DFT results

aqueous cleavage of the Si-O bond of Si(CH2SiH3)(OH)2-OSiH3 (a cluster model of a low-k film or a silane's monolayer) by HF, associative alternative to the lowest reaction path identified, at 1 M etchant with 3 more explicit waters by ωB97M-V/C-PCM//B3LYP-D4 (remark: this method missed its lab check) => Gibbs energy barrier at 25 °C (largest rise from the reactants or any minimum reached first) 76.8 kJ/mol
the aqueous cleavage of the Si-H bond of SiH(SiH3)2-H (a cluster model of silicon) by OH⁻, 3 further explicit waters, etchant at 1 mol/L, associative path by r²SCAN-D4/SMD//B3LYP-D4 (remark: this method missed its lab check) => Gibbs energy barrier at 25 °C (largest rise from the reactants or any minimum reached first) 63.6 kJ/mol, log10 of the Eyring rate per bond in s⁻¹ (25 °C, 1 mol/L of etchant) 1.6